Calculated properties

crystal  case  method  remark  maximum Gibbs energy rise from the reactants or any minimum to a later transition state at 25 °C [kJ/mol]  log10(k_Eyring/s⁻¹) per bond at 25 °C with 1 mol/L etchant
aqueous cleavage of the Si-O bond of SiF-O at a corner of the cube Si8O12, whose other corners bear H (a cluster model of SiO2) by F⁻  3 extra explicit H2O, [etchant] = 1 M, associative pathway  ωB97M-V/C-PCM//B3LYP-D4  this method missed its lab check  64.0  1.6